DFT results

crystal	symmetry	system	method	result
PdRuTe4	#14	slab: large	DFT (r2SCAN)	OH adsorption energy using the regularized-restored SCAN (r²SCAN) functional 0.47 eV; OOH adsorption energy using the regularized-restored SCAN (r²SCAN) functional 3.65 eV; OH adsorption energy minus OOH adsorption energy with the r2SCAN meta-GGA functional -3.19 eV
Fe3Ir2	#12	-	DFT (r2SCAN)	shear elastic modulus 105 GPa; tensile modulus 273 GPa
Ra2CeOsO6	Fm-3m	-	hybrid DFT (HSE06)	theoretical E_g (direct) 1.27 eV
TiV2WO10	#7	-	DFT (r2SCAN)	theoretical density 3.79 g/cm3; formation energy with respect to competing phases 1 meV/atom; atomisation energy per atom 6.22 eV/atom